First-principles data

1. P1 Si1 Ta1 (P4/nmm, No. 129): WC average volume per atom 15 Å3/atom
2. Al3 Ga2 N3 P2 (R3m, No. 160): HSE06 hybrid DFT average volume per atom 14 Å3/atom
3. AuInSe2 (R3m): vdW-DF-cx average volume per atom 23 Å3/atom
4. Ti4V (I4/m): HSE03 average volume per atom 17 Å3/atom
5. Li2AcGaSe3S (Cm): r2SCAN+D3(BJ)-ATM+SOC average volume per atom 23 Å3/atom
6. Ag2 I4 Se1 (I4/m, No. 87): optB88-vdW average volume per atom 36 Å3/atom
7. Ag2 In1 Zr1 (P4mm, No. 99): HSE06 hybrid DFT average volume per atom 20 Å3/atom
8. Lu1 Na1 Po2 (R-3m, No. 166): PET-MAD-S 1.6 (machine-learned potential) average volume per atom 32 Å3/atom